Computed values

According to SCAN, a neutral O vacancy (VO) (site 3 of 4) in monoclinic CsLiCd3O4 [Cm] (periodic cell with 27 atoms) has a calculated widest gap near the Fermi level of 1.512 eV and a calculated gap between filled and empty levels of 1.512 eV. According to HSE06, In5SnSe6 [Cm] (middle pair) (remark: doubtful: it includes the strain energy of another functional's geometry) has an interaction energy of the pair (negative for attraction) of -0.240 eV. At the TPSS level, a sheet of ordered W0.5Mo0.5Te1.5Se0.5 shows a calculated band gap of 1.17 eV. According to LDA, the (100) facet of tetragonal CaMgP [I4/mmm] (t_film = 4.1 Å) has an ionization potential of 3.21 eV.